DFT-r2SCAN predicts that F substituting for O (3-fold site) in LiAlSi2O6 (space group C222) (1 in 18) has a ΔE_sub of 3.63 eV.
DFT-PBEsol predicts that Mo substituting for Hf (next to 6 N) in Hf2Nb2CN3 (space group P4/mmm) (1 in 8) (remark: doubtful) has a ΔE_sub of 2.98 eV.